DFT results

* amorphous Ga-Zn oxide (Ga:Zn = 5:1), O atom (bonded to 3 Ga at 1.81 to 1.93 Å), defect-free, quenched sample 1: r2SCAN (remark: such values missed their lab check; a learned potential made the glass) ¹⁷O quadrupole coupling constant (C_Q) 5.87 MHz, EFG asymmetry parameter η 0.34
* amorphous InGaZnO<sub>4</sub> quenched at 270 K/ps, O atom (bonded to 2 In, 1 Ga and 1 Zn; 2.97 Å from the defect) at an O vacancy holding one H (charge +1; as H on metal; the missing O was bonded to 2 In and 2 Zn; nearest metals Zn at 2.0 Å, Zn at 2.0 Å, In at 2.1 Å, Zn at 3.2 Å and Ga at 3.3 Å): HSE06 on r2SCAN geometries (remark: such values missed their lab check; a learned potential made the glass; includes a lasting rearrangement of the glass) ¹⁷O quadrupole coupling constant (C_Q) 3.27 MHz
* amorphous indium gallium zinc oxide with an atomic ratio of In:Ga:Zn = 3:2:1, O atom (bonded to 1 In, 1 Ga and 1 Zn; 3.26 Å from the defect) at interstitial H (charge +1; as a hydroxyl; nearest metals Ga at 2.4 Å, Zn at 2.5 Å, Ga at 3.1 Å, In at 3.2 Å and Zn at 3.7 Å): HSE06 on r2SCAN geometries (remark: such values missed their lab check; a learned potential made the glass) ¹⁷O quadrupole coupling constant (C_Q) 5.44 MHz
* amorphous In-Ga-Zn oxide (In:Ga:Zn = 1:2:1), O atom (bonded to 1 In, 1 Ga and 2 Zn; 3.17 Å from the defect) at an O vacancy holding two H (charge 0; as two H on metals; the missing O was bonded to 1 In, 2 Ga and 1 Zn; nearest metals Zn at 1.9 Å, Ga at 2.0 Å, In at 2.2 Å, Ga at 3.0 Å and Ga at 3.2 Å): r2SCAN (remark: such values missed their lab check; a learned potential made the glass; includes a lasting rearrangement of the glass) ¹⁷O quadrupole coupling constant (C_Q) 2.91 MHz, EFG asymmetry parameter η 0.38
* amorphous indium gallium zinc oxide with an atomic ratio of In:Ga:Zn = 2:1:3, O atom (bonded to 1 Ga and 3 Zn; 2.91 Å from the defect) at an O vacancy holding one H (charge -1; as H on metal; the missing O was bonded to 1 In and 2 Zn; nearest metals Zn at 1.9 Å, Zn at 2.2 Å, In at 2.4 Å, In at 2.8 Å and Zn at 3.1 Å): r2SCAN (remark: such values missed their lab check; a learned potential made the glass; it may ionize in a larger cell; metals trap two of the electrons, and in HSE06 such forms are almost never as stable as charge +1) ¹⁷O quadrupole coupling constant (C_Q) -3.33 MHz, EFG asymmetry parameter η 0.62
* amorphous In-Ga oxide (In:Ga = 2:1), O atom (bonded to 2 In and 1 Ga at 1.94 to 2.16 Å), defect-free, quenched sample 1: r2SCAN with semicore states (remark: such values missed their lab check; a learned potential made the glass) ¹⁷O quadrupole coupling constant (C_Q) 4.51 MHz
* amorphous In-Ga-Zn oxide (In:Ga:Zn = 4:2:3), O atom (bonded to 2 In and 1 Ga; to 2 In, 1 Ga and 1 Zn without the defect; 3.98 Å from the defect) at interstitial H (charge +1; as a hydroxyl; nearest metals Zn at 2.5 Å, In at 2.6 Å, In at 2.9 Å, In at 3.1 Å and Ga at 3.2 Å): HSE06 on r2SCAN geometries (remark: such values missed their lab check; a learned potential made the glass) ¹⁷O quadrupole coupling constant (C_Q) 5.17 MHz
* amorphous In-Ga oxide (In:Ga = 1:1), O atom (bonded to 1 In and 3 Ga at 1.92 to 2.19 Å), defect-free, quenched sample 1: LAK on r2SCAN geometries (remark: such values missed their lab check; a learned potential made the glass; the sign means little, as η is near 1) ¹⁷O quadrupole coupling constant (C_Q) -1.54 MHz